DFT results

crystal; space group; functional; elastic constant C44 [GPa]; Poisson's ratio (Hill average); longitudinal speed of sound in a polycrystal [km/s]; transverse speed of sound in a polycrystal [km/s]; elastic Debye temperature [K]
CdAl₄Sb₄Te; R3m; PET-OMAD-S (machine-learned potential); 23.43; 0.275; 4.284; 2.386; 254.6